{"formula": "gas-phase dissociative ionization e⁻ + EtSH → CH2SH⁺ + CH3 + 2 e⁻", "case": "parent molecule: ethanethiol", "xc": "r²SCAN-D4//ωB97X-D3(BJ)", "remark": "not checked against measurements", "thermochemical threshold energy at 0 K [eV]": 10.90}
{"formula": "the gas-phase dissociative ionization e⁻ + InCl2(SMe) → InCl2⁺ + SMe + 2 e⁻", "xc": "ωB97M-V//ωB97X-D3(BJ)", "remark": "not checked against measurements", "thermochemical threshold energy at 0 K [eV]": 10.89}
{"formula": "gas-phase ion-pair formation e⁻ + Sn(OH)(OiPr) → Sn(OH)⁻ + OiPr⁺ (rearranged) + e⁻", "xc": "CCSD(T)//ωB97X-D3(BJ)", "remark": "not checked against measurements", "thermochemical threshold energy at 0 K [eV]": 8.51}
{"formula": "gas-phase DEA reaction TiO(OH) + e⁻ → Ti(OH) + O⁻", "xc": "CCSD(T)//ωB97X-D3(BJ)", "remark": "not checked against measurements; some of this molecule's thresholds have a large triples correction; a ground state's spin is unsure", "thermochemical threshold energy at 0 K [eV]": 5.75}
{"formula": "gas-phase DEA channel Zn(CF3)2 + e⁻ → Zn(CF3) + CF3⁻", "xc": "B2GP-PLYP-D3(BJ)//ωB97X-D3(BJ)", "remark": "not checked against measurements", "thermochemical threshold energy at 0 K [eV]": 1.31}
{"formula": "O⁺ fragment ion production via e⁻ + ReO3Cl → ReO2Cl + O⁺ + 2e⁻ in the gas phase", "xc": "r²SCAN-D4//ωB97X-D3(BJ)", "remark": "not checked against measurements", "thermochemical threshold energy at 0 K [eV]": 20.09}
{"formula": "gas-phase dissociative ionization e⁻ + CoCp(CO)(PH3) → CoCp(CO) + PH3⁺ + 2 e⁻", "xc": "r²SCAN-D4//ωB97X-D3(BJ)", "remark": "not checked against measurements; the double hybrid and the other functionals disagree", "thermochemical threshold energy at 0 K [eV]": 10.97}
{"formula": "the gas-phase dissociative electron attachment e⁻ + WO(OH)2 → WO(OH)⁻ + OH", "xc": "ωB97M-V//ωB97X-D3(BJ)", "remark": "not checked against measurements; a ground state's spin is unsure", "thermochemical threshold energy at 0 K [eV]": 3.82}
{"formula": "H⁻ + CClI⁺ ion-pair channel of gas-phase CHClI under electron impact", "xc": "B2GP-PLYP-D3(BJ)//ωB97X-D3(BJ)", "remark": "not checked against measurements", "thermochemical threshold energy at 0 K [eV]": 11.71}
{"formula": "gas-phase dissociative electron attachment e⁻ + InH(OiPr) → InH + OiPr⁻", "xc": "r²SCAN-D4//ωB97X-D3(BJ)", "remark": "not checked against measurements", "thermochemical threshold energy at 0 K [eV]": 0.31}
{"formula": "gas-phase dissociative ionization e⁻ + ZrCpMe2 → ZrCpMe + CH3⁺ + 2 e⁻", "xc": "PBE0-D3(BJ)//ωB97X-D3(BJ)", "remark": "not checked against measurements", "thermochemical threshold energy at 0 K [eV]": 12.88}
{"formula": "the gas-phase dissociative electron attachment e⁻ + Nb(SiH3)F4 → Nb(SiH3)F3 + F⁻", "xc": "B2GP-PLYP-D3(BJ)//ωB97X-D3(BJ)", "remark": "not checked against measurements", "thermochemical threshold energy at 0 K [eV]": 1.90}
{"formula": "the gas-phase dissociative electron attachment e⁻ + Ni(CO)2(OH2) → Ni(CO)2⁻ + H2O", "xc": "CCSD(T)//ωB97X-D3(BJ)", "remark": "not checked against measurements; some of this molecule's thresholds have a large triples correction; spin-contaminated", "thermochemical threshold energy at 0 K [eV]": 0.26}
{"formula": "reaction In(NCO)(g) + e⁻ → In⁻(g) + NCO(g)", "xc": "ωB97M-V//ωB97X-D3(BJ)", "remark": "not checked against measurements; an atom's spin-orbit lowering may be too small", "thermochemical threshold energy at 0 K [eV]": 3.89}
{"formula": "electron-impact ion-pair formation from gas-phase RuH(PF3)2 yielding RuH(PF3)⁺ and PF3⁻", "xc": "PBE0-D3(BJ)//ωB97X-D3(BJ)", "remark": "not checked against measurements", "thermochemical threshold energy at 0 K [eV]": 9.68}
{"formula": "the gas-phase dissociative electron attachment e⁻ + MoCpH(CO)2 → MoCpH(CO)⁻ + CO", "xc": "ωB97M-V//ωB97X-D3(BJ)", "remark": "not checked against measurements; a ground state's spin is unsure", "thermochemical threshold energy at 0 K [eV]": 0.64}